First-principles data

Calculations on (Sr, Ta):HfO2, antipolar orthorhombic Pbca, Sr/(all cations) = 6.25%, Ta/(all cations) = 12.5% (stress-free, one quasi-random Hf26Ta4Sr2O64 cell) with r2SCAN+rVV10 (remark: not checked against measurements) yield a shortest lattice parameter of the pseudocubic cell of 5.009 Å, a b_pc (a_pc ≤ b_pc ≤ c_pc) of 5.067 Å and a longest edge of the pseudocubic cell of 5.236 Å.
With r2SCAN+rVV10, we obtain for antipolar orthorhombic (Pbca) HfO2 with Ga on 9.38% of the cation sites and P on 9.38% of the cation sites (stress-free, one quasi-random Hf26Ga3P3O64 cell) (remark: not checked against measurements) a shortest lattice parameter of the pseudocubic cell of 4.955 Å, a b_pc (a_pc ≤ b_pc ≤ c_pc) of 5.092 Å and a longest edge of the pseudocubic cell of 5.194 Å.
Calculations on antipolar orthorhombic Pbca ZrO2 with a scandium cation fraction of 12.5% and a compensating oxygen-vacancy concentration of 3.12% of O sites (clamped to the polar phase's (111) plane at -2% biaxial strain, in its own lowest orientation, one quasi-random Zr28Sc4O62 cell) with r2SCAN+rVV10 (remark: not checked against measurements) yield a shortest lattice parameter of the pseudocubic cell of 4.998 Å, a b_pc (a_pc ≤ b_pc ≤ c_pc) of 5.073 Å and a longest edge of the pseudocubic cell of 5.196 Å.
Calculations on monoclinic (P21/c) HfO2 with Y on 3.12% of the cation sites and H on 1.56% of the anion sites (stress-free, one quasi-random Hf31YO63H cell) with DFT-LDA (remark: not checked against measurements) yield a shortest lattice parameter of the pseudocubic cell of 5.060 Å, a b_pc (a_pc ≤ b_pc ≤ c_pc) of 5.143 Å and a longest edge of the pseudocubic cell of 5.225 Å.
Calculations on polar orthorhombic (Pca21) ZrO2 with Sr on 6.25% of the cation sites and compensating vacancies on 3.12% of the O sites (clamped to the polar phase's (111) plane at 0% biaxial strain, in its own lowest orientation, one quasi-random Zr30Sr2O62 cell) with DFT-LDA (remark: not checked against measurements) yield a shortest lattice parameter of the pseudocubic cell of 5.021 Å, a b_pc (a_pc ≤ b_pc ≤ c_pc) of 5.082 Å and a longest edge of the pseudocubic cell of 5.231 Å.
With GGA-PBEsol, we obtain for antipolar orthorhombic (Pbca) Hf0.25Zr0.75O2 with Sr on 6.25% of the cation sites and compensating vacancies on 3.12% of the O sites (stress-free, one quasi-random Zr23Hf7Sr2O62 cell) (remark: not checked against measurements) a shortest lattice parameter of the pseudocubic cell of 5.018 Å, a b_pc (a_pc ≤ b_pc ≤ c_pc) of 5.117 Å and a longest edge of the pseudocubic cell of 5.268 Å.
Calculations on P21/c HfO2 co-doped with 6.25% Al and 6.25% Gd on the cation sublattice, charge-compensated by vacancies on 3.12% of O sites (stress-free, one quasi-random Hf28Al2Gd2O62 cell) with GGA-PBEsol (remark: not checked against measurements) yield a shortest lattice parameter of the pseudocubic cell of 5.124 Å, a b_pc (a_pc ≤ b_pc ≤ c_pc) of 5.140 Å and a longest edge of the pseudocubic cell of 5.320 Å.
Calculations on m-phase HfO2 (P21/c), Mg dopant at 3.12% of cation sites, O vacancies at 1.56% (charge-compensating) and 3.12% (uncompensated) of O sites (stress-free, one quasi-random Hf31MgO61 cell) with r2SCAN meta-GGA (remark: not checked against measurements) yield a shortest lattice parameter of the pseudocubic cell of 5.111 Å, a b_pc (a_pc ≤ b_pc ≤ c_pc) of 5.171 Å and a longest edge of the pseudocubic cell of 5.274 Å.
Calculations on antipolar orthorhombic (Pbca) ZrO2 with uncompensated vacancies on 1.56% of the O sites (clamped to the polar phase's (001) plane at -2% biaxial strain, in its own lowest orientation, Zr32O63 cell) with r2SCAN+rVV10 (remark: not checked against measurements) yield a shortest lattice parameter of the pseudocubic cell of 4.960 Å, a b_pc (a_pc ≤ b_pc ≤ c_pc) of 5.165 Å and a longest edge of the pseudocubic cell of 5.263 Å.
Calculations on gadolinium- and fluorine-doped tetragonal Hf0.5Zr0.5O2 (space group P42/nmc) with Gd on 12.5% of the cation sites and F on 6.25% of the anion sites (stress-free, one quasi-random Hf14Zr14Gd4O60F4 cell) with HSE06 hybrid DFT (remark: not checked against measurements; the tetragonal cell is distorted, and is tetragonal only on average) yield a shortest lattice parameter of the pseudocubic cell of 5.124 Å, a b_pc (a_pc ≤ b_pc ≤ c_pc) of 5.136 Å and a longest edge of the pseudocubic cell of 5.223 Å.
With GGA-PBEsol, we obtain for tetragonal (P42/nmc) ZrO2 co-doped with 6.25 at.% Sr and 12.5 at.% Ta (cation basis) (stress-free, one quasi-random Zr26Ta4Sr2O64 cell) (remark: not checked against measurements; the tetragonal cell is distorted, and is tetragonal only on average; the atoms moved further after the cell was relaxed, which leaves some stress) a shortest lattice parameter of the pseudocubic cell of 5.086 Å, a b_pc (a_pc ≤ b_pc ≤ c_pc) of 5.104 Å and a longest edge of the pseudocubic cell of 5.286 Å.
With HSE06 hybrid DFT, we obtain for t-phase (P42/nmc) HfO2 with La and Si dopants on 12.5% and 6.25% of the cation sites and compensating vacancies on 3.12% of the O sublattice (stress-free, one quasi-random Hf26La4Si2O62 cell) (remark: not checked against measurements; the tetragonal cell is distorted, and is tetragonal only on average) a shortest lattice parameter of the pseudocubic cell of 5.136 Å, a b_pc (a_pc ≤ b_pc ≤ c_pc) of 5.185 Å and a longest edge of the pseudocubic cell of 5.192 Å.
Calculations on tetragonal P42/nmc ZrO2 with Nd substituting 6.25% of the cation sites and charge-compensating vacancies on 1.56% of the O sites (clamped to the polar phase's (111) plane at -2% biaxial strain, in its own lowest orientation, one quasi-random Zr30Nd2O63 cell) with r2SCAN+rVV10 (remark: not checked against measurements) yield a shortest lattice parameter of the pseudocubic cell of 5.090 Å, a b_pc (a_pc ≤ b_pc ≤ c_pc) of 5.121 Å and a longest edge of the pseudocubic cell of 5.183 Å.
With r2SCAN+rVV10, we obtain for tetragonal (P42/nmc) Hf0.5Zr0.5O2 co-doped with 6.25 at.% Sr and 12.5 at.% Nb (cation basis) (stress-free, one quasi-random Hf13Zr13Nb4Sr2O64 cell) (remark: not checked against measurements; the tetragonal cell is distorted, and is tetragonal only on average) a shortest lattice parameter of the pseudocubic cell of 5.083 Å, a b_pc (a_pc ≤ b_pc ≤ c_pc) of 5.105 Å and a longest edge of the pseudocubic cell of 5.304 Å.
Calculations on antipolar orthorhombic Pbca Hf0.5Zr0.5O2 with an yttrium cation fraction of 12.5% and a compensating oxygen-vacancy concentration of 3.12% of O sites (clamped to the polar phase's (001) plane at -2% biaxial strain, in its own lowest orientation, one quasi-random Hf14Zr14Y4O62 cell) with GGA-PBEsol (remark: not checked against measurements) yield a shortest lattice parameter of the pseudocubic cell of 4.971 Å, a b_pc (a_pc ≤ b_pc ≤ c_pc) of 5.141 Å and a longest edge of the pseudocubic cell of 5.278 Å.
Calculations on antipolar orthorhombic ZrO2 (Pbca) with Al substituting 12.5% of cation sites and 3.12% compensating O-site vacancies, dopants ordered plane by plane into adjacent cation planes perpendicular to the polar phase's b axis (stress-free, Zr28Al4O62 cell) with GGA-PBEsol (remark: not checked against measurements) yield a shortest lattice parameter of the pseudocubic cell of 4.967 Å, a b_pc (a_pc ≤ b_pc ≤ c_pc) of 5.040 Å and a longest edge of the pseudocubic cell of 5.211 Å.
Calculations on (Al, Ta):ZrO2, antipolar orthorhombic Pbca, Al/(all cations) = 6.25%, Ta/(all cations) = 6.25% (clamped to the polar phase's (001) plane at -2% biaxial strain, in its own lowest orientation, one quasi-random Zr28Al2Ta2O64 cell) with r2SCAN+rVV10 (remark: not checked against measurements) yield a shortest lattice parameter of the pseudocubic cell of 4.919 Å, a b_pc (a_pc ≤ b_pc ≤ c_pc) of 5.167 Å and a longest edge of the pseudocubic cell of 5.226 Å.
Calculations on polar orthorhombic (Pca21) ZrO2 with Ca on 6.25% of the cation sites and compensating vacancies on 3.12% of the O sites (clamped to the polar phase's (001) plane at +2% biaxial strain, in its own lowest orientation, one quasi-random Zr30Ca2O62 cell) with r2SCAN meta-GGA (remark: not checked against measurements) yield a shortest lattice parameter of the pseudocubic cell of 5.044 Å, a b_pc (a_pc ≤ b_pc ≤ c_pc) of 5.203 Å and a longest edge of the pseudocubic cell of 5.344 Å.
Calculations on monoclinic (P21/c) HfO2 with Mg on 3.12% of the cation sites and Ta on 6.25% of the cation sites (stress-free, one quasi-random Hf29Ta2MgO64 cell) with DFT-LDA (remark: not checked against measurements) yield a shortest lattice parameter of the pseudocubic cell of 5.036 Å, a b_pc (a_pc ≤ b_pc ≤ c_pc) of 5.130 Å and a longest edge of the pseudocubic cell of 5.206 Å.
Calculations on antipolar orthorhombic Hf0.5Zr0.5O2 (Pbca) with 6.25% of the cations replaced by Al and 3.12% of the anions by Cl (stress-free, one quasi-random Hf15Zr15Al2O62Cl2 cell) with GGA-PBEsol (remark: not checked against measurements) yield a shortest lattice parameter of the pseudocubic cell of 5.003 Å, a b_pc (a_pc ≤ b_pc ≤ c_pc) of 5.076 Å and a longest edge of the pseudocubic cell of 5.257 Å.
Calculations on Si-doped monoclinic Hf0.75Zr0.25O2 (P21/c) with 3.12% of cation sites substituted (stress-free, one quasi-random Hf23Zr8SiO64 cell) with r2SCAN+rVV10 (remark: not checked against measurements) yield a shortest lattice parameter of the pseudocubic cell of 5.096 Å, a b_pc (a_pc ≤ b_pc ≤ c_pc) of 5.156 Å and a longest edge of the pseudocubic cell of 5.304 Å.
Calculations on antipolar orthorhombic (Pbca) ZrO2 with Mg on 6.25% of the cation sites and compensating vacancies on 3.12% of the O sites (clamped to the polar phase's (111) plane at 0% biaxial strain, in its own lowest orientation, one quasi-random Zr30Mg2O62 cell) with r2SCAN meta-GGA (remark: not checked against measurements) yield a shortest lattice parameter of the pseudocubic cell of 5.063 Å, a b_pc (a_pc ≤ b_pc ≤ c_pc) of 5.128 Å and a longest edge of the pseudocubic cell of 5.251 Å.
With r2SCAN+rVV10, we obtain for Gd:HfO2 in the non-polar Pbcn phase, with Gd on 6.25% of cation sites and compensating V_O on 1.56% of O sites (clamped to the polar phase's (001) plane at -3% biaxial strain, in its own lowest orientation, one quasi-random Hf30Gd2O63 cell) (remark: not checked against measurements) a shortest lattice parameter of the pseudocubic cell of 4.885 Å, a b_pc (a_pc ≤ b_pc ≤ c_pc) of 5.093 Å and a longest edge of the pseudocubic cell of 5.751 Å.
Calculations on monoclinic HfO2 (P21/c) alloyed with Ba and W at 6.25% and 6.25% of the metal sites, respectively (stress-free, one quasi-random Hf28Ba2W2O64 cell) with GGA-PBEsol (remark: not checked against measurements) yield a shortest lattice parameter of the pseudocubic cell of 5.170 Å, a b_pc (a_pc ≤ b_pc ≤ c_pc) of 5.178 Å and a longest edge of the pseudocubic cell of 5.370 Å.